Computed values

When an excess Na atom in non-crystalline HfSiO₄ (midgap Fermi level) is calculated with DFT-r2SCAN (remark: not checked against measurements; a learned potential made the glass), the lowest-energy charge state is 1 e.
We ran HSE06 on r2SCAN geometries on copper on the aluminum sublattice at the Sb-core 30° Shockley partial dislocation in AlSb (aluminum antimonide) [F4̄3m] (Burgers vector 1/6⟨112⟩, line along ⟨110⟩, glide plane (111), core structure: glide set, with its core atoms paired along the line, one defect per 17.5 Å of line) (remark: not checked against measurements) and found that its equilibrium charge state q at the dislocation core for EF = E_VBM + Eg/2 is -2 e, its most stable charge state in the bulk with the Fermi level at mid-gap is -2 e, its ε(+1/0) − E_VBM in the bulk is 0.00 eV, its ε(0/-1) − E_VBM in the bulk is 0.20 eV and its ε(-1/-2) − E_VBM in the bulk is 0.56 eV.
We ran HSE06 on r2SCAN geometries on germanium on the silicon sublattice at the C-core 90° Shockley partial dislocation in SiC (silicon carbide) [F4̄3m] (Burgers vector 1/6⟨112⟩, line along ⟨110⟩, glide plane (111), core structure: glide set, with the double-period reconstruction, one defect per 12.3 Å of line) (remark: not checked against measurements) and found that its equilibrium charge state q at the dislocation core for EF = E_VBM + Eg/2 is 0.00 e and its most stable charge state in the bulk with the Fermi level at mid-gap is 0.00 e.
We ran DD-PBE0 on r2SCAN geometries on an excess W atom in non-crystalline LaAlO₃ (midgap Fermi level) (remark: not checked against measurements; a learned potential made the glass) and found that its lowest-energy charge state is 5 e.
When sp²-bonded a-BN with one extra Sc atom (midgap Fermi level) is calculated with r2SCAN+rVV10 on r2SCAN geometries (remark: not checked against measurements; the glass is a bond-switching model; the guest binds to a flaw of the glass in some cells; an electronic state is unsure), the lowest-energy charge state is 1 e.